compound	functional	remark	thermochemical threshold energy at 0 K [eV]
the gas-phase dissociative electron attachment e⁻ + InMe(iBu) → In(iBu)⁻ + CH3	ωB97M-V//ωB97X-D3(BJ)	not checked against measurements	0.99